Simulation summary

Task: estimate the r2SCAN meta-GGA result for SrAcAlGeO6 (space group F-43m).
Answer: electron effective mass m* 0.35 m_e

Task: estimate the r2SCAN meta-GGA result for hexagonal LiNi3Sn2 (space group P6/mmm, hexagonal).
Answer: electron-phonon resistivity at 300 K 12 micro-ohm cm